Simulation summary

crystal & space group & system & theory & electron effective mass m* [mₑ] \\
\hline
AsFI2 & Cm & - & HSE06+D3(BJ) & 1.06 \\
C$_{10}$H$_{10}$Ru & #62 & applied [100]–[001] shear of +4.5% & TASK & 2.08 \\
Li$_{2}$HCl & #166 & (0001) in-plane biaxial strain of +3%, no out-of-plane cell relaxation & vdW-DF-cx & 0.50 \\
La2AgAuO4 & P-1 & +2% uniaxial strain along [010], other dimensions held & SCAN & 0.63 \\